{"formula": "CaLa3Pt8", "sg": "R3m", "case": "V(Pt)^{0} defect (site 2 of 4), relative to the pure elements, supercell of 48 atoms", "xc": "HSE06", "remark": "doubtful: it includes the strain energy of another functional's geometry", "formation energy E_f [eV]": 2.8}
{"formula": "Mg2Zn2S3Te", "sg": "P3m1", "case": "F(i)^{0} defect, relative to the pure elements, supercell of 32 atoms", "xc": "PBEsol", "formation energy E_f [eV]": -4.0}
{"formula": "Mg2MnAu9", "sg": "P4/mmm", "case": "neutral Au vacancy (site 1 of 4), 24-atom cell, from the pure elements", "xc": "PET-OMat-S (machine-learned potential)", "formation energy E_f [eV]": 0.7}
{"formula": "HfZr2TiN4", "sg": "C2/m", "case": "V(Ti)^{0} defect, relative to the pure elements, supercell of 32 atoms", "xc": "HSE06", "remark": "doubtful: it includes the strain energy of another functional's geometry", "formation energy E_f [eV]": 2.3}
{"formula": "Ta3RuSe8", "sg": "Cm", "case": "neutral Ta vacancy (site 1 of 2), 24-atom cell, from the pure elements", "xc": "HSE06", "remark": "doubtful: it includes the strain energy of another functional's geometry", "formation energy E_f [eV]": 5.5}
{"formula": "InAl3P3As", "sg": "Cm", "case": "P(Al)^{0} defect (site 3 of 3), relative to the pure elements, supercell of 48 atoms", "xc": "LDA", "remark": "doubtful: it includes the strain energy of another functional's geometry", "formation energy E_f [eV]": 2.8}
{"formula": "B2 WMo", "sg": "Pm-3m", "case": "neutral W vacancy, 32-atom cell, Mo-rich", "xc": "r²SCAN+SOC", "formation energy E_f [eV]": 3.4}
{"formula": "Au5Cu3Sn8", "sg": "P3m1", "case": "Au(i)^{0} defect, relative to the pure elements, supercell of 48 atoms", "xc": "PET-OMat-S (machine-learned potential)", "formation energy E_f [eV]": -0.1}
{"formula": "SnPtS2Te2", "sg": "Pm", "case": "Te(i)^{0} defect, relative to the pure elements, supercell of 24 atoms", "xc": "r²SCAN+rVV10+SOC", "remark": "doubtful: it includes the strain energy of another functional's geometry", "formation energy E_f [eV]": 2.3}
{"formula": "RhNi3Se8", "sg": "P-3m1", "case": "Se(Ni)^{0} defect, relative to the pure elements, supercell of 36 atoms", "xc": "r²SCAN+D3(BJ)", "formation energy E_f [eV]": 1.8}
{"formula": "MgRh4In3", "sg": "I4/mmm", "case": "neutral In-on-Mg antisite, 32-atom cell, from the pure elements", "xc": "MACE-MPA-0 (machine-learned potential)", "formation energy E_f [eV]": 0.4}
{"formula": "TaNb2Rh3", "sg": "P4/mmm", "case": "Ta(Nb)^{0} defect, relative to the pure elements, supercell of 24 atoms", "xc": "r2SCAN", "formation energy E_f [eV]": -0.1}
{"formula": "Ga3BP4", "sg": "Amm2", "case": "neutral B interstitial, 32-atom cell, from the pure elements", "xc": "HSE06", "remark": "doubtful: it includes the strain energy of another functional's geometry", "formation energy E_f [eV]": 1.8}
{"formula": "Ca3Au4Ge2", "sg": "C2/m", "case": "neutral Au vacancy (9-fold site), 36-atom cell, from the pure elements", "xc": "PBEsol", "formation energy E_f [eV]": 1.5}
{"formula": "potassium dichloroiodate(I) (KICl2)", "sg": "R-3m", "case": "I(Cl)^{0} defect, relative to the pure elements, supercell of 28 atoms", "xc": "LDA", "remark": "doubtful: it includes the strain energy of another functional's geometry", "formation energy E_f [eV]": 0.3}
{"formula": "Mg2CdHgTe4", "sg": "Amm2", "case": "Li(i)^{0} defect, relative to the pure elements, supercell of 32 atoms", "xc": "vdW-DF3-opt2", "remark": "doubtful: it includes the strain energy of another functional's geometry", "formation energy E_f [eV]": -0.3}
{"formula": "Ti2Ta5", "sg": "I4/mmm", "case": "neutral C interstitial, 35-atom cell, Ta-rich", "xc": "HSE06", "remark": "doubtful: it includes the strain energy of another functional's geometry", "formation energy E_f [eV]": -1.0}
{"formula": "Zr6CI12", "sg": "R-3", "case": "V(I)^{0} defect (2-fold site), relative to the pure elements, supercell of 38 atoms", "xc": "r2SCAN", "formation energy E_f [eV]": 3.0}
{"formula": "SrGeN2", "sg": "P2_1/c", "case": "V(Sr)^{0} defect, relative to the pure elements, supercell of 32 atoms", "xc": "PET-OMat-S (machine-learned potential)", "formation energy E_f [eV]": 5.3}
{"formula": "Be3CdZn3S7", "sg": "R3m", "case": "V(S)^{0} defect (site 6 of 7), relative to the pure elements, supercell of 42 atoms", "xc": "LDA", "remark": "doubtful: it includes the strain energy of another functional's geometry", "formation energy E_f [eV]": 1.7}
{"formula": "Sn5S6Se4", "sg": "P-3m1", "case": "V(S)^{0} defect (site 2 of 3), relative to the pure elements, supercell of 45 atoms", "xc": "LDA", "remark": "doubtful: it includes the strain energy of another functional's geometry", "formation energy E_f [eV]": 1.5}
{"formula": "MnFe2Co3Ni6", "sg": "P2/m", "case": "Fe(Co)^{0} defect (next to 4 Co, 2 Fe, 2 Mn and 4 Ni), relative to the pure elements, supercell of 24 atoms", "xc": "PBEsol", "formation energy E_f [eV]": 0.2}
{"formula": "La2Ir5B4", "sg": "Fmmm", "case": "V(Ir)^{0} defect (site 1 of 3), relative to the pure elements, supercell of 33 atoms", "xc": "optB86b-vdW", "remark": "doubtful: it includes the strain energy of another functional's geometry", "formation energy E_f [eV]": 3.6}
{"formula": "TbRh3B", "sg": "Pm-3m", "case": "V(Rh)^{0} defect, relative to the pure elements, supercell of 35 atoms", "xc": "PET-OMat-S (machine-learned potential)", "formation energy E_f [eV]": 1.5}